Calculated properties

KLaNb2O6 in P4/mmm; MACE-MPA-0 (machine-learned potential) (remark: without LO-TO splitting); ω_max(Γ): 559 cm⁻¹
Al5GaN6 in P31m; optB88-vdW (remark: doubtful: it includes the strain energy of another functional's geometry); formation energy from the elements: -1.7 eV per atom
BaSr2Sn3O9 in Cmmm; GGA-PBE; effective mass of electrons: 0.16 mₑ
Li2PbTiO4 in I-4m2; LDA+U; calculated E_g: 0.6 eV